Simulation summary

formula & space group & system & method & remark & result \\
\hline
α-Al2O3 & R-3c & Si on Al's site next to interstitial O, charge -3, C1 symmetry & r²SCAN & may depend on the cell's size and k-points & average Si–O bond length over 3 bonds to the defect Si 1.758 Å; minimum O-Al bond distance at the defect site 1.768 Å; total magnetic moment (spin contribution) 0 Bohr magnetons \\
HfO2 & Pca21 & N on O's site next to Si on Hf's site, charge +1, at a 3-fold site of O, C1 symmetry & RPBE at r2SCAN's lattice & - & average Si–O bond length over 3 bonds to the defect Si 1.693 Å; N-O bond distance at the defect site 1.556 Å \\